DFT results

RPBE on rescaled rev-vdW-DF2 geometries predicts that Zn in place of one Rh atom 4.5 Å below the stepped Rh(211) surface (remark: the same calculation in rev-vdW-DF2 missed its lab check on pure metals) has a Zn-for-Rh substitution energy vs. solid zinc and rhodium of -0.35 eV.
BEEF-vdW on rescaled rev-vdW-DF2 geometries predicts that the Al-terminated RuAl(100) slab with Ta substituted at one Al site 2.8 Å below the surface (remark: the same calculation in rev-vdW-DF2 missed its lab check on pure metals) has a Ta-for-Al substitution energy vs. solid tantalum and aluminum of -0.20 eV and a segregation energy ΔE_seg referenced to a like site 5.8 Å beneath the surface (negative values favour this site) of 0.22 eV.
r²SCAN+rVV10 on rescaled rev-vdW-DF2 geometries predicts that N in place of one Mo atom 2.1 Å below the Mo(110) surface (N relaxes off the site) (remark: the same calculation in rev-vdW-DF2 missed its lab check on pure metals) has a formation energy of substitutional N at the Mo site relative to NH3(g) − 3/2 H2(g) and Mo(s) of 2.35 eV and a segregation energy ΔE_seg referenced to a like site 4.4 Å beneath the surface (negative values favour this site) of -0.25 eV.
rev-vdW-DF2 gives Ta in place of one Si atom 4.5 Å below the Si-terminated hexagonal MoSi2(10-11) surface (remark: this method missed its lab check on pure metals) a Ta-for-Si substitution energy vs. solid tantalum and silicon of 1.69 eV.
RPBE on rescaled rev-vdW-DF2 geometries gives Ru_Ti in γ-TiAl(110) (Al termination, site depth 4.2 Å) (indexed on the four-atom unit cell) (remark: the same calculation in rev-vdW-DF2 missed its lab check on pure metals) a Ru-for-Ti substitution energy vs. solid ruthenium and titanium of -0.02 eV.
r²SCAN+rVV10 on rescaled rev-vdW-DF2 geometries predicts that S in place of one Ni atom 4.0 Å below the ferromagnetic Ni(111) surface (remark: the same calculation in rev-vdW-DF2 missed its lab check on pure metals) has a substitutional defect formation energy E_f (μ_S from gas-phase H2S minus H2, μ_Ni from the ferromagnetic elemental solid) of 0.54 eV.
PBEsol on r²SCAN geometries predicts that substitutional Ag on the Ta site in amorphous Ta4N5 (averaged over the different sites) (remark: not checked against measurements; a learned potential made the glass) has a substitutional formation energy referenced to bulk Ag and bulk Ta of 3.07 eV.
BEEF-vdW on rescaled rev-vdW-DF2 geometries gives As-doped Ti(0001) (one substitutional dopant, site 4.5 Å below the surface) (remark: the same calculation in rev-vdW-DF2 missed its lab check on pure metals; magnetic, but relaxed without spin) a formation energy of substitutional As at the Ti site relative to AsH3(g) − 3/2 H2(g) and Ti(s) of -2.38 eV.
RPBE on rescaled rev-vdW-DF2 geometries predicts that Sb in place of one Ir atom 2.2 Å below the stepped Ir(211) surface (remark: the same calculation in rev-vdW-DF2 missed its lab check on pure metals) has a formation energy of substitutional Sb at the Ir site relative to SbH3(g) − 3/2 H2(g) and Ir(s) of 0.02 eV and a segregation energy ΔE_seg referenced to a like site 4.6 Å beneath the surface (negative values favour this site) of -0.40 eV.
rev-vdW-DF2 predicts that a single Sn_Ru defect on a site 0.8 Å under the stepped (10-15) surface of Ru (remark: this method missed its lab check on pure metals) has a substitution energy E_sub (Sn from solid α-Sn, Ru to solid Ru) of -1.49 eV and a segregation energy ΔE_seg referenced to a like site 3.9 Å beneath the surface (negative values favour this site) of -2.16 eV.
RPBE on rescaled rev-vdW-DF2 geometries gives As substituting for one Rh atom at a depth of 0.2 Å in Al/Rh-terminated RhAl(110) (As moves off-site on relaxation) (remark: the same calculation in rev-vdW-DF2 missed its lab check on pure metals) a formation energy of substitutional As at the Rh site relative to AsH3(g) − 3/2 H2(g) and Rh(s) of 1.01 eV and a segregation energy ΔE_seg referenced to a like site 4.3 Å beneath the surface (negative values favour this site) of -2.42 eV.
BEEF-vdW on rescaled rev-vdW-DF2 geometries gives one Nb atom filling a single Ni vacancy 0.7 Å beneath the Si-terminated (111) facet of NiSi2 (remark: the same calculation in rev-vdW-DF2 missed its lab check on pure metals) a Nb-on-Ni substitutional formation energy E_form with chemical potentials from the elemental solids (Ni ferromagnetic) of 1.40 eV.
r²SCAN+rVV10 on rescaled rev-vdW-DF2 geometries predicts that As in place of one Sc atom 2.6 Å below the Sc-terminated ScSi(010) surface (axes c < a < b) (remark: the same calculation in rev-vdW-DF2 missed its lab check on pure metals) has a formation energy of substitutional As at the Sc site relative to AsH3(g) − 3/2 H2(g) and Sc(s) of 2.32 eV and a segregation energy ΔE_seg referenced to a like site 4.8 Å beneath the surface (negative values favour this site) of -0.21 eV.
rev-vdW-DF2 predicts that B-doped Ta(110) (one substitutional dopant, site 2.2 Å below the surface) (remark: this method missed its lab check on pure metals; a host atom moved far off its site) has a formation energy of substitutional B at the Ta site relative to BH3(g) − 3/2 H2(g) and Ta(s) of 0.07 eV and a segregation energy ΔE_seg referenced to a like site 4.6 Å beneath the surface (negative values favour this site) of -0.55 eV.
r²SCAN+rVV10 on rescaled rev-vdW-DF2 geometries predicts that the Si-terminated Mo3Si(110) slab with Ga substituted at one Si site 3.2 Å below the surface (remark: the same calculation in rev-vdW-DF2 missed its lab check on pure metals) has a formation energy of substitutional Ga at the Si site relative to GaH3(g) − 3/2 H2(g) and Si(s) of -1.05 eV.
RPBE on rescaled rev-vdW-DF2 geometries predicts that Ge in place of one Pt atom in the top plane of the Pt(111) surface (remark: the same calculation in rev-vdW-DF2 missed its lab check on pure metals) has a Ge-for-Pt substitution energy vs. solid germanium and platinum of -1.26 eV and a segregation energy ΔE_seg referenced to a like site 4.6 Å beneath the surface (negative values favour this site) of -0.42 eV.
r²SCAN+rVV10 on rescaled rev-vdW-DF2 geometries predicts that substitutional Hf at the Ni site 0.5 Å below the Ni/Si-terminated NiSi(111) surface (shortest axis b, longest axis c) (remark: the same calculation in rev-vdW-DF2 missed its lab check on pure metals; metastable, as a structure with a displaced host atom lies lower) has a Hf-on-Ni substitutional formation energy E_form with chemical potentials from the elemental solids (Ni ferromagnetic) of 0.13 eV.
rev-vdW-DF2 predicts that one Pt atom filling a single Ir vacancy 0.8 Å beneath the Si-terminated (011) facet of IrSi (shortest axis b, longest axis c) (remark: this method missed its lab check on pure metals) has a Pt-for-Ir substitution energy vs. solid platinum and iridium of -0.52 eV and a segregation energy ΔE_seg referenced to a like site 3.5 Å beneath the surface (negative values favour this site) of -0.20 eV.
BEEF-vdW on rescaled rev-vdW-DF2 geometries gives Ti substituting for one Sc atom at a depth of 2.6 Å in Al/Sc-terminated Al3Sc(111) (remark: the same calculation in rev-vdW-DF2 missed its lab check on pure metals) a Ti-for-Sc substitution energy vs. solid titanium and scandium of 0.21 eV and a segregation energy ΔE_seg referenced to a like site 4.9 Å beneath the surface (negative values favour this site) of -0.04 eV.
BEEF-vdW on rescaled rev-vdW-DF2 geometries predicts that the (110) face of tungsten with one niobium atom incorporated substitutionally in its first atomic layer (remark: the same calculation in rev-vdW-DF2 missed its lab check on pure metals) has a Nb-for-W substitution energy vs. solid niobium and tungsten of -0.69 eV and a segregation energy ΔE_seg referenced to a like site 4.4 Å beneath the surface (negative values favour this site) of -0.31 eV.
RPBE on r²SCAN geometries predicts that substitutional Rh on the Ta site in amorphous TaC (averaged over the different sites) (remark: not checked against measurements; a learned potential made the glass) has a substitutional formation energy referenced to bulk Rh and bulk Ta of 1.48 eV.
rev-vdW-DF2 predicts that the (100) face of copper with one gallium atom incorporated substitutionally in its first atomic layer (remark: this method missed its lab check on pure metals) has a formation energy of substitutional Ga at the Cu site relative to GaH3(g) − 3/2 H2(g) and Cu(s) of -2.23 eV and a segregation energy ΔE_seg referenced to a like site 5.4 Å beneath the surface (negative values favour this site) of -0.36 eV.
rev-vdW-DF2 gives N in place of one Ti atom 0.4 Å below the Si/Ti-terminated TiSi(210) surface (axes b < c < a, N relaxes off the site) (remark: this method missed its lab check on pure metals) a formation energy of substitutional N at the Ti site relative to NH3(g) − 3/2 H2(g) and Ti(s) of 2.57 eV and a segregation energy ΔE_seg referenced to a like site 5.1 Å beneath the surface (negative values favour this site) of -1.13 eV.
rev-vdW-DF2 gives the Si-terminated PtSi(011) slab with Cu substituted at one Si site 5.1 Å below the surface (shortest axis b, longest axis c) (remark: this method missed its lab check on pure metals) a Cu-for-Si substitution energy vs. solid copper and silicon of 0.55 eV.
RPBE on rescaled rev-vdW-DF2 geometries gives antimony replacing one aluminum atom in the outermost layer of the (110) surface of IrAl terminated by aluminum and iridium (remark: the same calculation in rev-vdW-DF2 missed its lab check on pure metals) a formation energy of substitutional Sb at the Al site relative to SbH3(g) − 3/2 H2(g) and Al(s) of -0.74 eV and a segregation energy ΔE_seg referenced to a like site 4.4 Å beneath the surface (negative values favour this site) of -3.45 eV.
r²SCAN+rVV10 on rescaled rev-vdW-DF2 geometries gives Mo substituting for one Co atom at a depth of 0.2 Å in Al/Co-terminated CoAl(110) (remark: the same calculation in rev-vdW-DF2 missed its lab check on pure metals; the slab may have a lower magnetic state) a Mo-on-Co substitutional formation energy E_form with chemical potentials from the elemental solids (Co ferromagnetic) of 1.46 eV and a segregation energy ΔE_seg referenced to a like site 4.1 Å beneath the surface (negative values favour this site) of -1.08 eV.
BEEF-vdW on rescaled rev-vdW-DF2 geometries predicts that Br in place of one Nb atom 0.7 Å below the Si-terminated NbSi2(10-12) surface (Br relaxes off the site) (remark: the same calculation in rev-vdW-DF2 missed its lab check on pure metals; a host atom moved far off its site) has an incorporation energy of Br in place of Nb (Br supplied by gaseous HBr minus ½ H2, displaced atom going to crystalline Nb) of 0.85 eV.
RPBE on rescaled rev-vdW-DF2 geometries predicts that C in place of one Pd atom 4.5 Å below the Pd(111) surface (C relaxes off the site) (remark: the same calculation in rev-vdW-DF2 missed its lab check on pure metals) has a formation energy of substitutional C at the Pd site with respect to CH4(g) − 2 H2(g) and Pd(s) of 2.73 eV.
rev-vdW-DF2 gives Sb substituting for one Ni atom at a depth of 2.1 Å in Al/Ni-terminated NiAl(110) (remark: this method missed its lab check on pure metals; metastable, as a structure with a displaced host atom lies over 1 eV lower) a substitution energy ΔE_sub (Sb source: SbH3 gas minus 3/2 H2, Ni sink: bulk ferromagnetic Ni) of 1.71 eV and a segregation energy ΔE_seg referenced to a like site 4.2 Å beneath the surface (negative values favour this site) of -0.96 eV.
r²SCAN+rVV10 on rescaled rev-vdW-DF2 geometries gives Sn in place of one Si atom 2.6 Å below the Si-terminated MnP-type RhSi(011) surface (axes b < a < c) (remark: the same calculation in rev-vdW-DF2 missed its lab check on pure metals) a substitution energy E_sub (Sn from solid α-Sn, Si to solid Si) of 1.35 eV and a segregation energy ΔE_seg referenced to a like site 4.2 Å beneath the surface (negative values favour this site) of -0.30 eV.
RPBE on rescaled rev-vdW-DF2 geometries gives Si in place of one Ti atom 1.3 Å below the Si-terminated C49-TiSi2(021) surface (axes a < c < b, Si relaxes off the site) (remark: the same calculation in rev-vdW-DF2 missed its lab check on pure metals; the real surface would probably be partly covered by its own adatoms) a Si-for-Ti substitution energy vs. solid silicon and titanium of 2.84 eV.
RPBE on rescaled rev-vdW-DF2 geometries gives the Al-terminated Al3Ta(110) slab with Sn substituted at one Al site 4.0 Å below the surface (remark: the same calculation in rev-vdW-DF2 missed its lab check on pure metals) a substitution energy E_sub (Sn from solid α-Sn, Al to solid Al) of 1.47 eV.